Calculations on an O atom (bonded to 1 In and 3 Zn; 2.58 Å from the defect) at interstitial H (charge -1; as H on metal; nearest metals Zn at 1.7 Å, Zn at 2.0 Å, In at 2.0 Å, In at 2.8 Å and Zn at 3.3 Å) in amorphous ternary oxide containing indium and zinc in a mole ratio of 1 to 2 with HSE06 on r2SCAN geometries (remark: such values missed their lab check; a learned potential made the glass; it may ionize in a larger cell; usually not the lowest form at this charge; the sign means little, as η is near 1) yield a quadrupole coupling C_Q of ¹⁷O of -3.09 MHz.